Calculated properties

A (100) film of Sr2NiO3Cl (about 8 Å thick, with Mn for the outermost Ni) was studied in HSE12, where its maximum site-projected spin moment equals 3.058 μ_B.
Within optPBE-vdW, BaGdAuSe3 [Cmcm] is found to have a maximum site-projected spin moment of 6.723 μ_B.
the KNa2CrO4(100) surface [I-42m] (8.6 Å thick) was studied in HISS, where its maximum site-projected spin moment equals 0.866 μ_B.
Within OFR2, RbNiC2N2Cl [I4/mmm] is found to have a maximum site-projected spin moment of 1.526 μ_B.
Within DFT-PBEsol, Eu2H3Br [P-3m1] is found to have a maximum site-projected spin moment of 6.621 μ_B.
Within r2SCAN+rVV10, InMn2GaO6 [R3] is found to have a maximum site-projected spin moment of 4.097 μ_B.
Within MGGAC, HoTlSe2 [R-3m] is found to have a maximum site-projected spin moment of 3.923 μ_B.
ilmenite NiTiO3 was studied in MGGAC (remark: not the ground state), where its maximum site-projected spin moment equals 1.681 μ_B. Experiment gives NiTiO3 (R-3) an ordered moment of 2.2 μB (trigonal, for Ni, 4.2 K).
Within AK13, BaMnS2O8 [R-3] is found to have a maximum site-projected spin moment of 4.705 μ_B.
Within DFT-r2SCAN, neutral interstitial lanthanum in La6IrO12 [R-3] (simulation box of 38 atoms) (remark: doubtful: the run may have ended in a false, metastable or unconverged electronic or spin state) is found to have a maximum site-projected spin moment of 0.891 μ_B.
Rhodium incorporated on the copper sublattice in 3R-YCuO2 (25% Rh substitution) was studied in PBEsol+U (remark: doubtful: differences from other cells or methods may come from unequal k-meshes, smearings or other settings), where its maximum site-projected spin moment equals 1.529 μ_B.
A nanosheet of MnPt2Se6 [C2/m] (2-layer) was studied in rev-vdW-DF2+U, where its maximum site-projected spin moment equals 3.754 μ_B.